First-principles data

Compound & Symmetry & Method & Remark & Computed band gap [eV] \\
\hline
DyLuO4 & Cm & HSE06 & doubtful & 5.55 \\